DFT results

According to PET-OMAD-S (machine-learned potential), tetragonal Ba$_{4}$PbTeSe$_{4}$ [I4/m] has a lowest optical-branch frequency at the BZ center (negative for an imaginary mode) of 30.95 cm⁻¹.
At the HISS level, orthorhombic SrMnSnSb [Cmcm] shows a net magnetization of 1.17 Bohr magnetons per atom.
At the DFT (PBEsol) level, tetragonal TiRuAuSn [I$\bar{4}$m2] shows a lowest optical-branch frequency at the BZ center (negative for an imaginary mode) of 104.4 cm⁻¹.
At the SevenNet-l3i5 (machine-learned potential) level, orthorhombic Ta$_{2}$NbC$_{3}$ [Amm2] shows a max. Γ phonon freq. (computed cell) of 688.8 cm⁻¹.